* Ta₃Ti₃Ge₂Si in P6̄2m, in the Zr₃Ti₃Ge₂Si lattice: r2SCAN+D3(BJ)+SOC density of states N(E) averaged over approximately E_F ± 0.2 eV 0.857 states/eV per atom
* delta-Sb₂Te, biaxial ε_∥ = +2%, (0001) plane: HSE06+D3(BJ) density of states N(E) averaged over approximately E_F ± 0.2 eV 0.058 states/eV per atom, E_strained − E_unstrained 6.510 meV per atom, average of the two in-plane principal stresses (tension taken as positive) 1.759 GPa